Zr5C4N [R-3m]
functional: r²SCAN
reflectance (λ = 450 nm): 38 %
reflectance (λ = 550 nm): 41 %
reflectance (λ = 633 nm): 42 %
reflectance (λ = 650 nm): 42 %